Computed values

formula & symmetry & functional & remark & energy of mixing from Pd2Au8Ag and Pd2Pt8Ag in the C2/m structure [meV/atom] \\
\hline
Pd$_2$Pt$_7$AuAg & Cm & DFT-LDA & doubtful: it includes the strain energy of another functional's geometry & 26.85 \\